Simulation summary

DFT-LDA run on Zr3C [R-3m], (11-20) surface, 9.7 Å film (remark: doubtful: it includes the strain energy of another functional's geometry) finished: surface energy = 2.24 J/m²
PET-OMat-S (machine-learned potential) run on TiFe2Si [Fm-3m], (110) surface, 9.9 Å film finished: surface energy = 2.59 J/m²
MACE-MPA-0 (machine-learned potential) run on Mn2Te3 [P63/mcm], (10-11) surface, 6.1 Å film finished: surface energy = 0.32 J/m²
DFT (PBEsol) run on SrAuCuGe2 [I-4m2, tetragonal], (100)-oriented surface, thickness t = 8.7 Å finished: surface energy = 0.97 J/m²
PET-OMat-S (machine-learned potential) run on Al4PAs3 [P3m1], (11-20) surface, 4.0 Å film finished: surface energy = 0.58 J/m²
HSE12s run on PtPd2Au [R-3m, rhombohedral], (11-20)-oriented surface, thickness t = 11.1 Å (remark: doubtful: it includes the strain energy of another functional's geometry) finished: surface energy = 1.45 J/m²
r2SCAN meta-GGA run on hexagonal gadolinium sesquioxide, (0001)-oriented surface, thickness t = 5.8 Å (remark: doubtful: it includes the strain energy of another functional's geometry) finished: surface energy = 0.88 J/m²
HISS run on SrCaZn2Si2 [P-3m1, trigonal], (11-20)-oriented surface, thickness t = 8.4 Å (remark: doubtful: it includes the strain energy of another functional's geometry) finished: surface energy = 1.09 J/m²
HSE06 hybrid DFT run on Ru2Ir2CuAl3 [R-3m], (10-10) surface, 4.9 Å film (remark: doubtful: it includes the strain energy of another functional's geometry) finished: surface energy = 2.86 J/m²
DFT (PBEsol) run on CaMn2NP [Cmcm, orthorhombic], (100)-oriented surface, thickness t = 3.6 Å finished: surface energy = 1.92 J/m²
PET-OMat-S (machine-learned potential) run on CrIr3 [Pmmn, orthorhombic], (100)-oriented surface, thickness t = 8.5 Å finished: surface energy = 2.46 J/m²
r2SCAN+rVV10 run on LaY5Al4 [P4/mmm, tetragonal], (101)-oriented surface, thickness t = 10.5 Å finished: surface energy = 1.40 J/m²
r2SCAN+SOC run on RbNaHgF6 [P312], (11-20) surface, 8.8 Å film finished: surface energy = 0.25 J/m²
r2SCAN meta-GGA run on Fe4Co3PtNi2 [Amm2, orthorhombic], (010)-oriented surface, thickness t = 7.2 Å (remark: doubtful: it includes the strain energy of another functional's geometry) finished: surface energy = 2.38 J/m²
DFT-LDA run on CsTlF2 [C2/m, monoclinic], (001)-oriented surface, thickness t = 10.8 Å (remark: doubtful: it includes the strain energy of another functional's geometry) finished: surface energy = 0.39 J/m²
MACE-MPA-0 (machine-learned potential) run on MgCdSe2 [R-3m, rhombohedral], (11-20)-oriented surface, thickness t = 5.9 Å finished: surface energy = 0.54 J/m²
BEEF-vdW run on Pt5Al [C2/m, monoclinic], (100)-oriented surface, thickness t = 17.2 Å (remark: doubtful: it includes the strain energy of another functional's geometry) finished: surface energy = 1.56 J/m²
r2SCAN meta-GGA run on CrGa2Sb2 [Ibam], (010) surface, 5.8 Å film finished: surface energy = 0.31 J/m²
DFT (PBEsol) run on 2H-BaNiO3 [P63/mmc], (11-20) surface, 5.6 Å film finished: surface energy = 0.86 J/m²
sX-LDA run on Mg3La [P63/mmc, hexagonal], (0001)-oriented surface, thickness t = 7.9 Å (remark: doubtful: it includes the strain energy of another functional's geometry) finished: surface energy = 0.82 J/m²
DFT (PBEsol) run on WIr3Co2 [C2/m, monoclinic], (110)-oriented surface, thickness t = 10.1 Å finished: surface energy = 3.28 J/m²
r2SCAN meta-GGA run on Sr2Ti2As2OF2 [I4/mmm], (100) surface, 4.0 Å film finished: surface energy = 0.97 J/m²
r2SCAN+SOC run on TaNbW2 [P4/mmm], (110) surface, 4.5 Å film finished: surface energy = 3.03 J/m²
DFT (PBEsol) run on U2N3 [P-3m1], (10-11) surface, 8.3 Å film finished: surface energy = 1.43 J/m²